Calculated properties

Formula	Symmetry	Functional	Remark	E_mix (ref. C₄N₂H₁₂Br and C₄N₂H₁₂Cl, both P21/c) [meV atom⁻¹]
C₁₆N₈H₄₈Br₃Cl	P1	hybrid DFT (HSE06)	doubtful: it includes the strain energy of another functional's geometry	0.176